low-cristobalite SiO₂ (101) facet terminated by single silanols at 4.9/nm², N atom (in C9H22N3, which has no bond to the surface; bonded to H and 2 C) of reacted N,N'-diisopropyl-N'',N''-dimethylguanidine (turned into C9H22N3 (with H from the slab, with no bond to the surface)), 0.61 nm⁻² coverage by HSE06 ΔSCF on r2SCAN+rVV10 geometries (remark: its lab check passed, but had no case like this; other products may be lower) => N 1s BE (vs. E_vac of the adsorbate-free surface, one-point calibration to experiment) 405.99 eV
Si(100)-(2×1):H with H–Si–Si–H dimers, N atom (in C2H6N; bonded to 2 C, and to Si of the surface) of reacted Sn(NMe2)4 (split into C6H18N3Sn (on Si) and C2H6N (on Si)), 0.85 nm⁻² coverage by HSE06 ΔSCF on r2SCAN+rVV10 geometries (remark: its lab check passed, but had no case like this; other products may be lower) => N 1s BE (vs. E_vac of the adsorbate-free surface, one-point calibration to experiment) 402.79 eV